Within DFT-r2SCAN, an O atom (bonded to 1 Ga and 3 Zn; 3.21 Å from the defect) at interstitial H (charge +1; as a hydroxyl; nearest metals Zn at 2.4 Å, In at 2.6 Å, Zn at 2.6 Å, Zn at 2.8 Å and In at 2.9 Å) in amorphous InGaZnO4 of low density (5.24 g/cm³) (remark: such values missed their lab check; a learned potential made the glass) is found to have a ¹⁷O quadrupole coupling constant (C_Q) of 3.40 MHz and a quadrupolar asymmetry parameter ηQ of 0.81.